DFT results

r2SCAN run on Ca₂Pt₃Sn₅ (010) (Cmc2₁) finished: specific surface energy = 0.80 J/m^2
HSE06+D3 run on Zn(OH)Cl (P6₃mc) finished: atomic volume = 12.3 Å^3/atom
PBE0 run on Ba3La4O9 (R3) finished: ε∞ = 3.70, min ω_opt(Γ) = 42 1/cm, highest zone-centre phonon wavenumber with the longitudinal-optical (LO) correction = 602 1/cm
perturbation theory (r2SCAN) run on NaAs (P212121) finished: high-frequency dielectric constant used as input to AMSET = 8.4
r2SCAN run on Zr4N (Cmce) finished: magnetic moment = 0.00 Bohr magnetons per atom
r2SCAN+rVV10 run on Rb₂Tl₄O₇ (P-31m) finished: formation energy per atom = -1.03 eV per atom
AMSET without the carriers' screening of phonons (r2SCAN's bands fitted to HSE06's, with spin-orbit coupling) run on KAlSb₄ (Pnma) finished: p-type carrier mobility at 600 K computed with AMSET = 99 cm²/(V s), maximum p-type power factor at 600 K from AMSET = 11.7 μW/(cm K²), AMSET-predicted Seebeck coefficient α at nh = 10¹⁹ cm⁻³ and T = 600 K = 284 μV K⁻¹, dimensionless figure of merit at 600 K, optimized over hole concentration, for an assumed phonon thermal conductivity = 0.56, hole mobility μh at 600 K along the second-highest-mobility axis (AMSET) = 76 cm²/(V s), intrinsic hole–polar-phonon scattering rate at 600 K = 40.4 per ps
r2SCAN+rVV10 run on AgCuAl₂Te₂Se₂ (C2) finished: atomic volume = 25.6 Å^3/atom
r2SCAN run on alpha-Ta₃P (120) finished: WF = 4.06 eV
r2SCAN+rVV10 run on defect chalcopyrite CdGa₂Se₄ (I-4) finished: calculated density = 5.28 g/cm³, E_hull (compound itself excluded from the hull) = -18 meV atom⁻¹, cohesive energy = 3.33 eV per atom; vs expt.: density = 5.32 g/cm³ (defect chalcopyrite)
r2SCAN run on Ti₂SiN (10-10) (P6₃/mmc) finished: WF = 3.60 eV
r2SCAN+rVV10 run on Mg₆Se₅S (C2/m) finished: calculated density = 4.00 g/cm³, E_hull (compound itself excluded from the hull) = 6 meV atom⁻¹, cohesive energy = 3.79 eV per atom